Simulation summary

formula  case  method  remark  interatomic distance of the I-Si bond (adsorbate to substrate) [Å]  interatomic distance of the I-Co bond (adsorbate to substrate) [Å]  vertical offset Δz from the highest non-H atom of the pre-adsorption surface [Å]
(111)-oriented CoSi2 with a bare surface ending in the atomic planes Si, Co, Si  I atom (bonded to Si and Co of the surface; one of 2 alike) of reacted SiI4 (split into I2Si (on Co and Si) and 2 × I (on Co and Si)), at a coverage of 0.91/nm²  r2SCAN+rVV10  other products may be lower  2.63  2.67  2.1